Q: What does r2SCAN give for the YScZnIn (110) surface (No. 216) (5.0 Å film)?
A: The theoretical band gap is 0.00 eV.